Calculated properties

According to r2SCAN+rVV10 on rev-vdW-DF2 geometries, an ordered monolayer of the carboxylic acid C13H10O2 (R-COOH → RCOO* + H*, R = biphenyl-4-yl, H* on a surface anion) on bare rutile SnO2(110) (3.11 molecules per nm², 2 per cell) (remark: this kind of calculation missed its lab check; sensitive to the slab's thickness; such changes were mostly too negative) has a ΔΦ (vacuum level shift, no band bending) of -2.18 eV.
According to HSE06, a defect pair of an interstitial hydrogen atom and the phosphorus vacancy in zinc-blende gallium(III) phosphide (charge -1, spin 1/2, about Cs symmetry, nucleus: P with 4 Ga at 2.35 to 2.39 Å, 2.39 Å from the atom with the most spin, mean of 2 alike) has a net spin within the atom's Voronoi cell of 0.052 electrons, a s-projected spin magnetization within the atom's PAW sphere of 0.005 electrons, a p-orbital spin population in the atom's PAW sphere of 0.020 electrons and a d contribution to the site's PAW-sphere spin magnetisation of 0.003 electrons.
According to r2SCAN on HSE06 geometries, a defect pair of a niobium substitutional on hafnium and a fluorine substitutional on oxygen in monoclinic hafnium dioxide (charge +1, spin 1/2, on the O site with 3 Hf at a mean 2.08 Å, about C1 symmetry, nucleus: Hf with 7 O at 2.04 to 2.25 Å, 3.37 Å from the atom with the most spin) (remark: hardly checked against measurements for such a metal; the isotropic part lacks core polarization) has an isotropic component of the ¹⁷⁷Hf hyperfine tensor of 18.2 MHz and a ¹⁷⁷Hf dipolar HFC A_dip (A∥ = A_iso + 2A_dip) of 0.47 MHz.
At the r²SCAN level, a Ga atom (bonded to 4 O; 2.79 Å from the defect) at interstitial H (charge +1; as a hydroxyl; nearest metals Ga at 2.2 Å, Ga at 2.5 Å, In at 2.6 Å, Ga at 2.8 Å and Ga at 3.0 Å) in amorphous oxide of In and Ga in the atomic ratio 1:5 (remark: not checked against measurements; a learned potential made the glass; without the cell's charged background, about 0.2 eV higher per unit of positive charge; with the core hole its sign may differ) shows an initial-state chemical shift of the Ga 1s binding energy from its mean in the defect-free film of 0.31 eV and an initial-state Ga 1s core-level binding energy shift relative to the same atom in the defect-free structure of 0.12 eV.
According to HSE06, Mn on Ga's site next to P on N's site in wurtzite GaN [P63mc] (charge +2, spin 1, about C3v symmetry, nucleus: Ga with 3 N at 1.92 Å and 1 P at 2.27 Å, 3.7 Å from the atom with the most spin, mean of 3 alike) (remark: the isotropic part lacks core polarization) has a smallest-magnitude principal value of the ⁶⁹Ga hyperfine tensor of 10.5 MHz, an intermediate-magnitude principal value of the ⁶⁹Ga hyperfine tensor of 10.5 MHz and a largest-magnitude principal value of the ⁶⁹Ga hyperfine tensor of 15.1 MHz.
At the LAK on r2SCAN geometries level, an In atom (bonded to 5 O; 3.14 Å from the defect) at interstitial H (charge -1; as a hydroxyl; nearest metals In at 2.5 Å, In at 2.6 Å, In at 2.8 Å, In at 2.8 Å and In at 3.0 Å) in amorphous In₂O₃ (a-In₂O₃) (remark: such values missed their lab check, which had only other elements; a learned potential made the glass; it may ionize in a larger cell; metals trap two of the electrons, and in HSE06 such forms are almost never as stable as charge +1; includes a lasting rearrangement of the glass) shows a QCC C_Q for In-115 of -227 MHz.
At the r²SCAN level, an O atom (bonded to 4 In; 3.73 Å from the defect) at an O vacancy (charge +2; the missing O was bonded to 2 In, 1 Ga and 1 Zn; nearest metals In at 2.3 Å, In at 2.6 Å, Zn at 2.7 Å, Ga at 2.7 Å and In at 3.4 Å) in In-Ga-Zn oxide (amorphous, 2:3:1 metal atomic ratio) (remark: such values missed their lab check; a learned potential made the glass) shows a nuclear quadrupole coupling constant C_Q of ¹⁷O of -1.65 MHz and a quadrupolar asymmetry parameter ηQ of 0.49.
At the LC-ωPBE-D3(BJ)/SMD//B3LYP-D4 level, the aqueous oxidation of the Si-Si bond of SiF₃-SiH₃ (a silicon cluster model) by H₂O₂ with F⁻ (3 extra waters included explicitly, relative to the preassociated etchant at 1 M, multistep oxidation path) (remark: this method missed its lab check; in ωB97M-V/SMD it lies below a neighboring minimum, so is no barrier from that side) shows a Gibbs free energy of TS2 (Si–O bond formation and 2 H transfers) relative to the separated reactants at 25 °C of 21.5 kJ/mol.
At the r²SCAN level, a Zn atom (neighbours O at 1.82, 1.87 and 2.02 Å; nearest metal Ga at 2.86 Å; 2.08 Å from the defect) at an O vacancy with one H 2.4 Å away (charge 0; as H on metal; the missing O was bonded to 1 Ga and 3 Zn; the metals nearest to the vacant site are Ga at 1.7 Å, Zn at 2.1 Å, Zn at 2.1 Å, Zn at 2.5 Å and Ga at 3.2 Å) in amorphous Ga-Zn oxide (Ga:Zn = 1:5) (remark: not checked against measurements; a learned potential made the glass; the isotropic part lacks core polarization; this form is never the stable one in HSE06) shows an isotropic part of the ⁶⁷Zn hyperfine interaction of -9.1 MHz, a principal ⁶⁷Zn hyperfine coupling constant of smallest magnitude of -3.2 MHz, an intermediate-magnitude principal value of the ⁶⁷Zn hyperfine tensor of -10.0 MHz and a principal ⁶⁷Zn HFCC (largest in magnitude) of -14.0 MHz.
At the G0W0@ωB97X-D3(BJ)//ωB97X-D3(BJ) level, gaseous Ni(C2H4)(CO)2 (name: dicarbonyl(ethylene)nickel) (remark: not checked against measurements) shows a negative of the energy of occupied level 13 relative to vacuum, counted from the highest, degenerate levels grouped of 19.6 eV, a negative of the energy of occupied level 14 relative to vacuum, counted from the highest, degenerate levels grouped of 24.4 eV and a negative of the energy of occupied level 15 relative to vacuum, counted from the highest, degenerate levels grouped of 35.0 eV.
According to r2SCAN+rVV10, a single Mo adatom at an A step (with a square microfacet) of Ag(111) (remark: this method missed its lab check on barriers; the adatom is metastable, as it's lower once it enters or rearranges the surface) has an upper-terrace diffusion barrier (hopping) of 0.048 eV, a diffusion barrier for hopping along the lower step edge of 0.262 eV, an E_hop for descent over the step (from the upper edge) of 0.463 eV, a saddle-point energy for hopping down the step relative to the terrace-diffusion saddle point of 0.455 eV, a step-descent barrier by exchange, from the upper step edge of 0.270 eV and an ES barrier for descent by exchange, E_saddle(step) − E_saddle(terrace) of 0.263 eV.
At the RPBE-D3//r2SCAN+rVV10 level, N,N-dimethyltrimethylsilylamine on a bare InAs(110) slab (0.64 intact molecules per nm²) (remark: the same calculation in r2SCAN+rVV10 missed its lab check) shows an energy of adsorption, negative when adsorption is favorable of -0.85 eV.
At the HISS level, a defect pair of substitutional tellurium and substitutional platinum in silicon-I (total magnetic moment 1 μB for q = +1 and 0 μB for q = 0) (remark: the spin is unsure; such barriers missed their lab check, and real ones can be far lower) shows a Marcus electron-capture barrier, q = +1 of 0.25 eV and a Marcus barrier for hole capture in charge state 0 of 0.48 eV.
At the RPBE//rev-vdW-DF2 level, the SiI₂CH₃(a) → SiICH₃(a) + I(a) step on the C49-TiSi₂(021) slab terminated by Si (bulk cell with a < c < b) (remark: the surface itself rearranges) shows an energy barrier for the surface reaction from the adsorbed initial state of 0.54 eV.
At the PBEsol ΔSCF on r2SCAN+rVV10 geometries level, a surface O atom (bonded to Ga and In, and to Sn of the adsorbate; 0.4 Å below the adsorbate-free surface's top heavy atom) beside the adsorbed product of the step O-SnMe(NMe2)2* + H2O → O-SnMe(NMe2)(OH)* + HNMe2 (earlier: SnMe(NMe2)3 binds at O-H and loses NMe2 as HNMe2) on amorphous InGaZnO₄ with 6.9 OH groups/nm² (at a coverage of 0.86/nm²) (remark: its lab check passed, but had no case like this; one small patch, and a learned potential made the glass; the surface is metastable, as it has a lower form; the product may have lower forms) shows an O 1s core ionization energy (relative to the vacuum level of the surface with no adsorbate, calibrated using one experimental peak) of 535.12 eV and an oxygen 1s core-electron binding energy shift (ΔCEBE) from the same level in the substrate of 0.47 eV.
At the LAK on r2SCAN geometries level, an In atom (bonded to 6 O; 3.33 Å from the defect) at an O vacancy with one H 2.9 Å away (charge -1; as H on metal; the missing O was bonded to 2 In, 1 Ga and 1 Zn; the metals nearest to the vacant site are Ga at 1.4 Å, In at 2.0 Å, In at 2.2 Å, Zn at 2.4 Å and Ga at 3.2 Å) in In-Ga-Zn oxide (amorphous, 3:1:1 metal atomic ratio) (remark: such values missed their lab check, which had only other elements; a learned potential made the glass; the structure isn't a minimum in HSE06; it may ionize in a larger cell; metals trap two of the electrons, and in HSE06 such forms are almost never as stable as charge +1) shows a QCC C_Q for In-115 of -152 MHz.